We ran r2SCAN on SnGeSiO₆ (space group Cc) and found that its V/N is 12.7 Å³ per atom.

When In3PAsSb (space group P3m1) is calculated with PET-OMat-S (machine-learned potential), the E_form is -0.15 eV per atom.